BAs (F-43m) with C on 1.56% of the As sites (5.7×10²⁰ cm⁻³), periodic array of neutral dopants, at the undoped r2SCAN lattice, no spin-orbit coupling | r2SCAN meta-GGA (remark: the same calculation in HSE06 missed its lab check) | theoretical doping-induced band gap change between the host-like band edges -0.007 eV
AlAs (F-43m) at a substitutional Ge doping level of 6.8×10²⁰ cm⁻³ (Al-site dopant fraction x = 3.12%), non-SOC calculation, ordered array of neutral impurities, host at its undoped r2SCAN lattice constants | TASK on r²SCAN geometries (remark: not checked against measurements; other states lie between the host-like edges) | theoretical doping-induced band gap change between the host-like band edges -0.012 eV
Sc-doped AlN (P63mc, 2.78% of Al sites substituted, 1.3×10²¹ cm⁻³), non-SOC calculation, ordered array of neutral impurities, host at its undoped r2SCAN lattice constants | HSE06 on r²SCAN geometries (remark: this method missed its lab check) | theoretical doping-induced band gap change between the host-like band edges 0.054 eV
Si:Ti (Fd-3m, 3.12 at.% substitutional, N_Ti = 1.5×10²¹ cm⁻³), non-SOC calculation, ordered array of neutral impurities, host at its undoped r2SCAN lattice constants | r2SCAN meta-GGA (remark: the same calculation in HSE06 missed its lab check; other states lie between the host-like edges) | theoretical doping-induced band gap change between the host-like band edges 0.005 eV